formula; space group; system; theory; result
Cs2Sc3O2N2; P2_1/m; -; r2SCAN+rVV10; formation energy -2.3 eV/atom
Lu2CoRuGa2; Pmc21; -; r²SCAN; "shear modulus 41 GPa; elastic modulus (E) 108 GPa"
VNiSi; Pnma; -; r²SCAN; total magnetic moment per atom 0.0 Bohr magnetons per atom
Cu(BF4)F2; C2/m; -; HSE; calculated band gap 2.8 eV
Ca2As; I4/mmm; -; r2SCAN+rVV10; bulk modulus B0 42 GPa
BaPt; P6_3/mmc; -; r²SCAN; total magnetic moment per atom 0.0 Bohr magnetons per atom
GeSiB6; Imma; -; DD-RSH-CAM with spin-orbit coupling; calculated band gap 2.2 eV
Ni5Cu2Zn6(100) surface; I-43m; spin polarisation off; r²SCAN; work function Φ 4.5 eV
KSc2Ta2N5(0001) surface; R-3m; -; r2SCAN+rVV10; work function Φ 2.7 eV
PbI2; Cccm; carriers: holes; HSE06 with spin-orbit coupling where it matters, averaged at 300 K, over all directions; average effective mass of holes with the HSE06 hybrid functional 0.41 m_e
YCoSi2; Cmcm; -; r²SCAN; mean atomic volume 16 Å3/atom
TiMnAl; P3m1; -; r²SCAN; "theoretical density 4.73 g/cm^3; decomposition energy ΔEd (compound minus competing phases) 45 meV atom⁻¹; cohesive energy per atom 4.15 eV/atom; DOS at the Fermi level 0.27 per eV per atom"